According to r²SCAN, VWMo₃ (Cmcm) has an imaginary part of the interband dielectric function at 3 eV of 20 and an imaginary part of the interband dielectric function at 5 eV of 19.

According to r²SCAN, PbTh₂N₂ (I4/mmm) has an imaginary part of the interband dielectric function at 0.5 eV of 82, an imaginary part of the interband dielectric function at 0.75 eV of 19, an imaginary part of the interband dielectric function at 1 eV of 5.8, an imaginary part of the interband dielectric function at 1.25 eV of 2.6, an imaginary part of the interband dielectric function at 1.5 eV of 2.0 and an imaginary part of the interband dielectric function at 2 eV of 1.1.

According to r²SCAN, Ca₃AuAl₃Sn₂ (P-62m) has an imaginary part of the interband dielectric function at 0.5 eV of 7.8, an imaginary part of the interband dielectric function at 0.75 eV of 10, an imaginary part of the interband dielectric function at 1 eV of 22, an imaginary part of the interband dielectric function at 1.25 eV of 49, an imaginary part of the interband dielectric function at 1.5 eV of 36 and an imaginary part of the interband dielectric function at 2 eV of 31.

According to r²SCAN, Sr₂Zn₂Si (C2/m) has an imaginary part of the interband dielectric function at 3 eV of 8.3 and an imaginary part of the interband dielectric function at 5 eV of 4.7.

According to r²SCAN, Y₃RuAu₂ (P4/mmm) has an imaginary part of the interband dielectric function at 3 eV of 6.9 and an imaginary part of the interband dielectric function at 5 eV of 9.0.

According to r²SCAN, Sr₅Zn₂Sn₅ (C2/m) has an imaginary part of the interband dielectric function at 3 eV of 8.4 and an imaginary part of the interband dielectric function at 5 eV of 5.1.

At the r²SCAN level, Y2BiWO8 (Cmmm) shows an imaginary part of the interband dielectric function at 3 eV of 1.2 and an imaginary part of the interband dielectric function at 5 eV of 6.8.

At the r²SCAN level, Ni₂Si (Pmmn) shows an imaginary part of the interband dielectric function at 0.5 eV of 48, an imaginary part of the interband dielectric function at 0.75 eV of 32, an imaginary part of the interband dielectric function at 1 eV of 30, an imaginary part of the interband dielectric function at 1.25 eV of 27, an imaginary part of the interband dielectric function at 1.5 eV of 26 and an imaginary part of the interband dielectric function at 2 eV of 19.